Calculated properties

At the PBEsol level, MgZnO2 (space group P3m1) (P3m1 order with 17% unlike pairs) shows a density of 4.264 g/cm³, a mean distance to the nearest neighbour of 1.972 Å, a lattice constant a of 3.262 Å and a lattice constant c of 15.43 Å.